Calculated properties

Formula	Space group	Case	Functional	Remark	Energy of formation [eV/atom]
SbAlO3	Cm	-	RPA@r2SCAN	-	-2.3
Sb3As5O14	P-1	-	DFT-PBEsol	-	-1.3
Ba3SrSi2O8	Amm2	-	MACE-MPA-0 (machine-learned potential)	-	-2.8
hafnium tin sulfide HfSn2S6	-	free-standing 2D crystal	DFT (LDA)	doubtful: it includes the strain energy of another functional's geometry	-0.8
copper zinc hafnium sulfide Cu2ZnHfS4	I-4	-	PET-OMat-S (machine-learned potential)	-	-0.8
Cu2SiSe3	Cc	-	DFT-r2SCAN	-	-0.4
hafnium zirconium boride HfZrB	P2/m	-	vdW-DF3-opt1	doubtful: it includes the strain energy of another functional's geometry	-0.5
intermetallic YPd4Cu2Al	R-3m	-	DFT-HSE06	doubtful: it includes the strain energy of another functional's geometry	-0.7